Simulation summary

Compound; Symmetry; Case; Theory; Remark; Result
GeSi3; P2/m; -; PET-OMat-S (machine-learned potential); -; atomic volume 21.1 Å³/atom
Cu; -; -; GGA-PBEsol; -; "D(E) averaged from about 0.2 eV below to about 0.2 eV above E_F 0.298 states/eV per atom; average electron speed at the Fermi level 10.87 10⁵ m/s"
Al3InP3As; Amm2; -; MACE-MPA-0 (machine-learned potential); -; formation energy -0.47 eV per atom
Cu2GaBSe4; I-4; (100) surface, d_slab = 10.7 Å; LDA; -; "mean NN distance 2.146 Å; film thickness (nucleus to nucleus) 10.98 Å; shortest interatomic distance 1.926 Å"
Li2TaNbO6; R-3; (11-20) surface, 7.7 Å film; GGA-PBE; -; IP 7.00 eV
fluorite-type CoSi2; -; (110) surface, d_slab = 3.8 Å; GGA-PBE; -; D(E) averaged from about 0.2 eV below to about 0.2 eV above E_F 0.625 states/eV per atom
epsilon-Ti2N; P4_2/mnm; (001) surface, d_slab = 6.0 Å; GGA-PBE; -; work function Φ 3.16 eV
Al5Ga7C3; P1; -; SevenNet-l3i5 (machine-learned potential); -; formation energy 0.22 eV per atom
Cd4ZnSe4Te; Cm; neutral Se vacancy (site 3 of 4), 30-atom cell, from the pure elements; PET-OMat-S+D3(BJ) (machine-learned potential); -; E_form 2.59 eV
AgSn2; Fm-3m; substitutional Al on the Sn site, sublattice concentration 1/16; r²SCAN; -; substitution energy E_sub 0.11 eV
Mn3As2; C2/m; (010) surface, d_slab = 3.5 Å; r²SCAN; -; work function Φ 4.32 eV
Sn2SeTe; R-3m; (11-20) surface, 8.6 Å film; GGA-PBE; -; IP 4.49 eV
WAl5; P6_322; neutral Al-site vacancy (site 2 of 3), 36-atom simulation cell; GGA-PBEsol; -; "average outward displacement of the defect's nearest neighbors -0.043 Å; largest displacement of a host atom 0.133 Å"
NiSb2O4; P4_2/mbc; neutral O self-interstitial, 28-atom cell, μ_i = μ_i(pure element); GGA-PBE; not the ground state; E_form -0.18 eV
AlBP2; Cm; (010) surface, 5.0 Å film; GGA-PBEsol; -; density of states at the Fermi level 0.248 states/eV per atom
ordered Ge0.1Si0.9; R3m; substitutional As on the Si site (site 5 of 9), sublattice concentration 1/36; r2SCAN+rVV10; doubtful: it includes the strain energy of another functional's geometry; substitution energy E_sub 0.42 eV